* tetragonal NaLaYAg (space group P4mm): DFT-r2SCAN (remark: doubtful) phonon-limited resistivity at 300 K 223.1 μΩ cm
* orthorhombic BaIr2B2 (space group Fddd): DFT-r2SCAN phonon-limited resistivity at 300 K 43.5 μΩ cm
* tetragonal MoNi (space group P4/mmm): DFT-PBEsol phonon-limited resistivity at 300 K 15.7 μΩ cm
* monoclinic TiP4 (space group C2/m): DFT-PBEsol phonon-limited resistivity at 300 K 23.7 μΩ cm
* rhombohedral Ca2CuB (space group R3m): DFT-PBEsol phonon-limited resistivity at 300 K 28.9 μΩ cm
* MoCuAl4 (space group P4/mmm): DFT-PBEsol phonon-limited resistivity at 300 K 23.4 μΩ cm
* CaYS2 (space group R-3m): DFT-r2SCAN phonon-limited resistivity at 300 K 22.3 μΩ cm
* tetragonal BaAlIn3 (space group I4mm), keeping the BaMgIn3 lattice: DFT-PBEsol phonon-limited resistivity at 300 K 23.8 μΩ cm
* tetragonal LaGa6Pd (space group P4/mmm): DFT-PBEsol phonon-limited resistivity at 300 K 22.1 μΩ cm
* hexagonal Sc2S (space group P6_3/mmc), keeping the Sc2Se lattice: DFT-r2SCAN phonon-limited resistivity at 300 K 81.4 μΩ cm
* tetragonal HfMg (space group P4/nmm): DFT-PBEsol phonon-limited resistivity at 300 K 18.5 μΩ cm
* orthorhombic Ti4C3N (space group Cmmm): DFT-PBEsol phonon-limited resistivity at 300 K 12.7 μΩ cm
* tetragonal RhCuAl6 (space group P4/mmm): DFT-r2SCAN phonon-limited resistivity at 300 K 15.5 μΩ cm
* Zr2InN MAX phase: DFT-PBEsol phonon-limited resistivity at 300 K 28.5 μΩ cm
* ZrTaNbSi6 (space group P2): DFT-r2SCAN phonon-limited resistivity at 300 K 16.1 μΩ cm
* orthorhombic PtPd2Zn (space group Pmmm): DFT-r2SCAN phonon-limited resistivity at 300 K 13.7 μΩ cm
* Hf4AlC2Te (space group P-6m2): DFT-r2SCAN phonon-limited resistivity at 300 K 21.3 μΩ cm
* WRhNi4 (space group F-43m): DFT-PBEsol phonon-limited resistivity at 300 K 30.1 μΩ cm
* tetragonal TiAlC2 (space group P4/mmm): DFT-r2SCAN phonon-limited resistivity at 300 K 19.2 μΩ cm
* hexagonal AgYZn4 (space group P6/mmm): DFT-PBEsol phonon-limited resistivity at 300 K 20.9 μΩ cm
* orthorhombic PdCuZn2 (space group Pmmn): DFT-r2SCAN phonon-limited resistivity at 300 K 5.9 μΩ cm
* tetragonal ZrNiSi2 (space group P4/nmm), keeping the TiNiSi2 lattice: DFT-PBEsol phonon-limited resistivity at 300 K 16.1 μΩ cm
* tetragonal HfNiGa (space group I4mm): DFT-PBEsol phonon-limited resistivity at 300 K 45.7 μΩ cm
* orthorhombic V5Pd (space group Cmmm): DFT-PBEsol phonon-limited resistivity at 300 K 25.0 μΩ cm